Simulation summary

Formula & Symmetry & System & Method & Remark & net μ$_{spin}$ per cell [μB] & max. atomic spin moment m$_{s}$ [μB] \\
\hline
SiO$_{2}$ & No. 72 & Cd-on-Si substitution (Cd$_\text{Si}$) (site 2 of 2), 8.33% Cd & DFT (r2SCAN) & - & 2 & 0.468 \\
Zr$_{2}$Sn$_{2}$S$_{3}$Se$_{5}$ & No. 156 & neutral vacancy on the Se sublattice (V$_\text{Se}$) (site 5 of 5), 36-atom cell & DFT (r2SCAN) & doubtful: the moment doesn't fit the electron count, so bands are partly filled on this k-mesh & 1.621 & 0.299 \\
BaSnO$_{3}$ & No. 123 & In-on-Sn substitution (In$_\text{Sn}$), under -3% of biaxial strain in the (001) plane, 25% In & PBEsol0 & doubtful & 0.001 & 0.000 \\
Mn3Al9Si & P63/mmc & V substituting for Mn, 1 in 6 & DFT (PBEsol) & doubtful: the moment doesn't fit the electron count, so bands are partly filled on this k-mesh & 2.287 & 0.661 \\